Computed values

[GGA-PBEsol] Mg2ZrTiNi4Bi4 (I-4): ΔH_mix relative to MgZrNi2Bi2 (I-42d) and MgTiNi2Bi2 (I-42d) = 3.176 meV/atom